First-principles data

| crystal | symmetry | theory | remark | result |
|---|---|---|---|---|
| CH₆O₈P₂Pu | P2₁/c | r2SCAN+rVV10 | - | average QTAIM charge of Pu 2.68 e; average QTAIM charge of H 0.45 e; average QTAIM charge of C -1.37 e; average QTAIM charge of P 3.69 e; average QTAIM charge of O -1.42 e |
| AmOCl (americium oxychloride) | P4/nmm | r2SCAN | - | nearest-neighbour Am–O distance 2.33 Å; nearest-neighbour Am–Cl distance 3.11 Å |
| Cr1 Pd4 | I4/m | r2SCAN | metallic, and in good metals electrons carry most of the heat | Pugh's ratio B/G 2.84; longitudinal wave speed cL 4.84 km s⁻¹; shear wave velocity 2.37 km s⁻¹; vm 2.66 km s⁻¹; Debye temperature θD 323 K; κph,min 0.88 W/m·K |
| Br1 I2 Pu1 | Immm | r2SCAN+rVV10 shifted to the HSE06 gap | - | static index of refraction (electronic only) 1.97; optical permittivity ε_opt 3.90; index of refraction at 589 nm 2.04; birefringence Δn at long wavelengths 0.121; optical birefringence at 589 nm 0.154; direct absorption onset at α = 1 μm⁻¹ 3.19 eV |
| Cu1 S4 Sr1 Ta1 | P2₁/m | r2SCAN+rVV10 shifted to the HSE06 gap | - | direct absorption onset at α = 1 μm⁻¹ 3.06 eV; calculated absorption onset relative to the band gap 0.11 eV; direct absorption onset at α = 10 μm⁻¹ 3.39 eV; 589 nm absorption coefficient due to k-conserving transitions 0.00 per μm; photovoltaic efficiency limit of a 0.5 μm film from direct optical transitions 3.8 % |
| Au1 Cu1 P2 Sr2 | P6̄m2 | r2SCAN | - | nearest-neighbour Au–P distance 2.45 Å; nearest-neighbour Cu–P distance 2.45 Å; nearest-neighbour Sr–Cu distance 3.22 Å |
| Eu2 Ga3 Ir1 | P6₃/mmc | r2SCAN | - | absorptive part ε2 of the interband dielectric function averaged from 800 to 2500 nm 33 |
| Co2 Te3 | R3̄c | r2SCAN | - | second-order elastic constant C11 141 GPa; second-order elastic constant C12 39.7 GPa; second-order elastic constant C13 48.3 GPa; second-order elastic constant C33 116 GPa; second-order elastic constant C44 49.7 GPa; second-order elastic constant C14 2.2 GPa |
| Mg3Cu4Al7 | C2/m | r2SCAN | - | reflectance at 450 nm 76 %; reflectance at 550 nm 72 %; reflectance at 633 nm 73 %; reflectance at 650 nm 73 % |
| Ge1 Si3 Sr4 | Pmm2 | r2SCAN | - | second-order elastic constant C11 94.4 GPa; second-order elastic constant C12 26.0 GPa; second-order elastic constant C13 21.0 GPa; second-order elastic constant C22 90.2 GPa; second-order elastic constant C23 28.4 GPa; second-order elastic constant C33 77.9 GPa |
| Cu2 In1 Se3 | Cc | r2SCAN | - | enthalpy of formation -0.45 eV/atom |
| Fe1 Ga2 Rh1 | P4/mmm | r2SCAN | - | shear modulus 72.0 GPa; elastic modulus (E) 188 GPa; ν 0.30; mass per unit volume 9.37 g cm⁻³; hydrostatic bulk modulus 158 GPa; AU 0.27 |